Computed values

Task: estimate the r²SCAN+rVV10 result for Cl4CsK2Li (Cmcm).
Answer: average Bader volume of Cs 39.6 Å³, average Bader volume of K 20.8 Å³, average Bader volume of Li 3.7 Å³ and average Bader volume of Cl 38.6 Å³

Task: estimate the r²SCAN+rVV10 result for C16H28N2O5S (P1).
Answer: average Bader volume of C 7.7 Å³, average Bader volume of H 6.5 Å³, average Bader volume of O 14.9 Å³, average Bader volume of N 17.0 Å³ and average Bader volume of S 16.0 Å³

Task: estimate the r2SCAN meta-GGA result for Mn2NpSi2 (I4/mmm).
Answer: average Bader volume of Np 20.8 Å³, average Bader volume of Mn 13.3 Å³ and average Bader volume of Si 18.7 Å³

Task: estimate the r2SCAN meta-GGA result for B2Fe7Y3 (P6_3/mmc).
Answer: average Bader volume of Y 14.6 Å³, average Bader volume of Fe 14.9 Å³ and average Bader volume of B 10.4 Å³

Task: estimate the r2SCAN meta-GGA result for CaGa4Y (I-4m2).
Answer: average Bader volume of Ca 14.4 Å³, average Bader volume of Y 17.5 Å³ and average Bader volume of Ga 24.4 Å³

Task: estimate the r2SCAN meta-GGA result for KPaRhS3 (Cmcm).
Answer: average Bader volume of K 20.7 Å³, average Bader volume of Rh 18.4 Å³, average Bader volume of Pa 18.4 Å³ and average Bader volume of S 27.1 Å³

Q: What does r²SCAN+U give for InNi2O4 (Fd-3m)?
A: The average Bader volume of Ni is 8.2 Å³, the average Bader volume of In is 14.3 Å³ and the average Bader volume of O is 11.7 Å³.

Task: estimate the r2SCAN meta-GGA result for Mn7N2Sn (P4/mmm).
Answer: average Bader volume of Mn 12.5 Å³, average Bader volume of Sn 23.9 Å³ and average Bader volume of N 10.1 Å³

Task: estimate the r²SCAN+rVV10 result for GeSe3Sn2 (Immm).
Answer: average Bader volume of Sn 22.9 Å³, average Bader volume of Ge 19.2 Å³ and average Bader volume of Se 28.7 Å³

Q: What does r2SCAN meta-GGA give for HfMn9Ta2 (R-3m)?
A: The average Bader volume of Hf is 15.2 Å³, the average Bader volume of Ta is 16.9 Å³ and the average Bader volume of Mn is 13.8 Å³.

Task: estimate the r2SCAN meta-GGA result for Al8Co2Fe (Immm).
Answer: average Bader volume of Fe 20.9 Å³, average Bader volume of Co 27.1 Å³ and average Bader volume of Al 9.3 Å³

Q: What does r2SCAN meta-GGA give for Ag4Ga3Mg (C2/m)?
A: The average Bader volume of Mg is 6.2 Å³, the average Bader volume of Ag is 19.6 Å³ and the average Bader volume of Ga is 17.9 Å³.

Task: estimate the r2SCAN meta-GGA result for cobalt thiogallate (I-42m).
Answer: average Bader volume of Co 12.9 Å³, average Bader volume of Ga 12.5 Å³ and average Bader volume of S 26.5 Å³

Task: estimate the r²SCAN+rVV10 result for P4S12V3 (C2).
Answer: average Bader volume of V 10.4 Å³, average Bader volume of P 10.9 Å³ and average Bader volume of S 25.7 Å³

Task: estimate the r2SCAN meta-GGA result for ordered LiBr0.5Cl0.5 (P3m1).
Answer: average Bader volume of Li 3.8 Å³, average Bader volume of Br 43.7 Å³ and average Bader volume of Cl 39.0 Å³

Task: estimate the r2SCAN meta-GGA result for Ni2YZr (P2_1/m).
Answer: average Bader volume of Y 16.4 Å³, average Bader volume of Zr 15.5 Å³ and average Bader volume of Ni 20.5 Å³

Task: estimate the r2SCAN meta-GGA result for F6KTeTl (P-31c).
Answer: average Bader volume of K 20.7 Å³, average Bader volume of Tl 33.5 Å³, average Bader volume of Te 13.5 Å³ and average Bader volume of F 18.5 Å³

Task: estimate the r²SCAN+rVV10 result for Bi4La5Sb (I4/m).
Answer: average Bader volume of La 25.1 Å³, average Bader volume of Bi 47.2 Å³ and average Bader volume of Sb 46.2 Å³

Q: What does r²SCAN+U give for CsO8P2W (C2/m)?
A: The average Bader volume of Cs is 36.9 Å³, the average Bader volume of W is 9.5 Å³, the average Bader volume of P is 2.9 Å³ and the average Bader volume of O is 16.3 Å³.

Q: What does r2SCAN meta-GGA give for Zr5Co6Zn (Immm)?
A: The average Bader volume of Zr is 13.8 Å³, the average Bader volume of Co is 17.3 Å³ and the average Bader volume of Zn is 14.9 Å³.

Task: estimate the r2SCAN meta-GGA result for Ir4La2MgSi3 (P-4m2).
Answer: average Bader volume of La 19.7 Å³, average Bader volume of Mg 5.4 Å³, average Bader volume of Ir 24.4 Å³ and average Bader volume of Si 12.7 Å³

Task: estimate the r²SCAN+rVV10 result for C9H7FeO4 (P-1).
Answer: average Bader volume of Fe 8.9 Å³, average Bader volume of H 6.0 Å³, average Bader volume of C 9.0 Å³ and average Bader volume of O 17.7 Å³

Q: What does r2SCAN meta-GGA give for AuTaTi2 (P4/mmm)?
A: The average Bader volume of Ti is 11.2 Å³, the average Bader volume of Ta is 21.7 Å³ and the average Bader volume of Au is 23.9 Å³.

Q: What does r2SCAN meta-GGA give for Au6ScY (C2/m)?
A: The average Bader volume of Y is 13.7 Å³, the average Bader volume of Sc is 10.4 Å³ and the average Bader volume of Au is 21.2 Å³.

Task: estimate the r²SCAN+U+rVV10 result for CoGa2Cl8 (C2/c).
Answer: average Bader volume of Co 10.6 Å³, average Bader volume of Ga 10.9 Å³ and average Bader volume of Cl 30.0 Å³

Q: What does r2SCAN meta-GGA give for Al3Ge2RhZr3 (P-62m)?
A: The average Bader volume of Zr is 15.2 Å³, the average Bader volume of Rh is 30.3 Å³, the average Bader volume of Al is 9.1 Å³ and the average Bader volume of Ge is 26.0 Å³.

Task: estimate the r²SCAN+rVV10 result for Tl3VSb3Se8 (R-3m).
Answer: average Bader volume of Tl 30.0 Å³, average Bader volume of V 11.2 Å³, average Bader volume of Sb 21.6 Å³ and average Bader volume of Se 30.8 Å³

Q: What does r²SCAN+rVV10 give for C14H7F4NO (P-1)?
A: The average Bader volume of C is 8.9 Å³, the average Bader volume of H is 6.3 Å³, the average Bader volume of O is 15.3 Å³, the average Bader volume of N is 15.3 Å³ and the average Bader volume of F is 15.0 Å³.

Q: What does r2SCAN meta-GGA give for N8Na4Pa3U (R-3m)?
A: The average Bader volume of Na is 9.2 Å³, the average Bader volume of Pa is 17.4 Å³, the average Bader volume of U is 17.1 Å³ and the average Bader volume of N is 17.6 Å³.

Q: What does r2SCAN meta-GGA give for AlB2-type yttrium diboride (P6/mmm)?
A: The average Bader volume of Y is 13.4 Å³ and the average Bader volume of B is 11.5 Å³.

Task: estimate the r2SCAN meta-GGA result for AsB2Ba2F18H3 (P6_3/mmc).
Answer: average Bader volume of Ba 23.4 Å³, average Bader volume of B 1.0 Å³, average Bader volume of As 5.0 Å³, average Bader volume of H 0.9 Å³ and average Bader volume of F 16.0 Å³

Task: estimate the r²SCAN+rVV10 result for P8Sr5 (C2/m).
Answer: average Bader volume of Sr 19.7 Å³ and average Bader volume of P 29.3 Å³